## an O vacancy with added H near the interface of amorphous Al2O3 on amorphous SiO2, 2.6 Å into the amorphous Al2O3 from interface 1
HSE results
remark: one site in one model; a metastable level; includes a wider rearrangement of the stack; an unsure charge correction; this method missed its lab check
(0/-1) charge transition level above the VBM of amorphous Al2O3: 4.20 eV